## PbTiTeO6 (P312, trigonal)
DFT (r2SCAN) results
incompressibility: 105 GPa

## ZnGa2TiN4 (I-42m, tetragonal)
r²SCAN+rVV10 results
incompressibility: 189 GPa

## La6MoO12 (R-3, rhombohedral)
r²SCAN+rVV10 results
incompressibility: 134 GPa

## ScZn2 (P63/mmc, hexagonal)
DFT (r2SCAN) results
incompressibility: 92 GPa

## LiGaSi2O6 (C2/c)
DFT (r2SCAN) results
incompressibility: 130 GPa

## MgNiGa2Cr2O8 (C2, monoclinic)
r²SCAN+U results
incompressibility: 207 GPa

## Zr7ReO16 (P1, triclinic)
DFT (r2SCAN) results
incompressibility: 151 GPa

## Nd3GaC3 (Pmma, orthorhombic)
r²SCAN+D4 results
incompressibility: 78 GPa

## As4Se2S (R-3m, rhombohedral)
r²SCAN+D4 results
incompressibility: 34 GPa

## CaDy2Te4 (C2/m, monoclinic)
DFT (r2SCAN) results
incompressibility: 30 GPa

## TaMoO5 (C2/c)
DFT (r2SCAN) results
incompressibility: 208 GPa

## NiAl2S4 (P-3m1, trigonal)
r²SCAN+rVV10 results
incompressibility: 45 GPa

## LuMg4Ga2 (Cmmm, orthorhombic)
DFT (r2SCAN) results
incompressibility: 55 GPa

## Cu8Ge (Cmcm, orthorhombic)
r²SCAN+rVV10 results
incompressibility: 163 GPa

## ZnRuO4 (I-4, tetragonal)
DFT (r2SCAN) results
incompressibility: 10 GPa

## LaSc3Te6 (P21/m)
r²SCAN+rVV10 results
incompressibility: 54 GPa

## Ni8Co3Sn(PO4)8 (P1)
r²SCAN+U results
incompressibility: 99 GPa

## Tb5SnTe4 (I4/m, tetragonal)
DFT-PBEsol results
incompressibility: 67 GPa

## NbS3-I (P-1, triclinic)
r²SCAN+rVV10 results
incompressibility: 47 GPa

## Cu3Mn4ThO12 (Im-3, cubic)
DFT (r2SCAN) results
incompressibility: 223 GPa

## B2 RhGa (Pm-3m, cubic)
r²SCAN+rVV10 results
incompressibility: 218 GPa

## Li3Rh2Ga (P-3m1, trigonal)
DFT (r2SCAN) results
incompressibility: 71 GPa

## AgZnInSe3 (C2221)
r²SCAN+rVV10 results
incompressibility: 59 GPa

## KN3O4 (P21/c)
DFT (r2SCAN) results
incompressibility: 19 GPa

## Pd4AlSi (Pmc21)
DFT (r2SCAN) results
incompressibility: 166 GPa

## BaLa2In2O7 (P42/mnm)
DFT (r2SCAN) results
incompressibility: 135 GPa

## Ca2GdO3 (Immm, orthorhombic)
r²SCAN+rVV10 results
incompressibility: 133 GPa

## Er2CoGa3 (P63/mmc)
DFT (r2SCAN) results
incompressibility: 89 GPa

## Ca3Pd2 (R-3, rhombohedral)
r²SCAN+rVV10 results
incompressibility: 43 GPa

## Ti6AlC4 (Cmcm, orthorhombic)
DFT (r2SCAN) results
incompressibility: 191 GPa

## VNiB (Pnma)
DFT-PBEsol results
incompressibility: 283 GPa

## Ta2Ge (Pnma, orthorhombic)
DFT (LDA) results
incompressibility: 222 GPa